First-principles data

According to LAK on r2SCAN geometries, an In atom (bonded to 5 O; to 6 O without the defect; 2.81 Å from the defect) at interstitial H (charge +1; as a hydroxyl; nearest metals Zn at 2.5 Å, Zn at 2.5 Å, Zn at 2.7 Å, Zn at 2.7 Å and In at 2.8 Å) in amorphous In-Zn oxide (In:Zn = 1:2) (remark: such values missed their lab check, which had only other elements; a learned potential made the glass; the sign means little, as η is near 1) has a quadrupole coupling constant C_Q of ¹¹⁵In of 296 MHz.